With PBE0-D3(BJ)/SMD//B3LYP-D4, we obtain for the aqueous cleavage of the Si-O bond of Si(OH)3-OH by two HF (reactants plus 3 explicit H2O, preformed etchant complex conc. 1 M, associative mechanism) (remark: this method missed its lab check) a Δ‡G at 25 °C (greatest increase from the reactants or any preceding local minimum) of 58.3 kJ/mol and a log10 of the per-bond transition state theory rate in s⁻¹ at 25 °C with 1 M preformed etchant complex of 2.6.
Calculations on the reaction Hf(acac)3* + F* + Hacac(g) → Hf(acac)4* + HF(g) at a top Hf atom (originally bonded to 6 F) on amorphous-phase HfF4 (1.39 nm² supercell) with RPBE//r2SCAN+rVV10 (remark: not checked against measurements; a state may be metastable; crowded by its periodic images; includes a rearrangement of the surface; one site of one small amorphous model) yield a reaction energy ΔE for taking up the ligand of 0.97 eV.
With r2SCAN+rVV10, we obtain for a shorted Hf0.5Zr0.5O2-based FeCAP (Pca21 phase, (001) orientation) with CoSi2(001) electrodes terminated by silicon (8 cation planes thick, ordered alloy, fluorite-type CoSi2 strained to fit the film, abrupt single-domain model, polarization counted from cubic fluorite, with 1 O removed for each outermost cation at its top interface, polarized away from the top interface) (remark: not checked against measurements; the electrode is strained by up to 5.1%) an out-of-plane polarization at the film center normalized to the bulk value of 101 %.
Calculations on carbon in Fd-3m, cubic (pulled along [100] under a steady isostatic pressure of 8 GPa, otherwise free to deform, stress and strain zeroed after pressurization) with r2SCAN yield an enthalpy per atom at 15% tensile strain relative to zero strain of 391.8 meV per atom, an enthalpy per atom at 17.5% tensile strain relative to zero strain of 522.1 meV per atom, an enthalpy per atom at 20% tensile strain relative to zero strain of 666.9 meV per atom, an enthalpy per atom at 22.5% tensile strain relative to zero strain of 825.0 meV per atom, an enthalpy per atom at 25% tensile strain relative to zero strain of 994.8 meV per atom and an enthalpy per atom at 27.5% tensile strain relative to zero strain of 1174.8 meV per atom.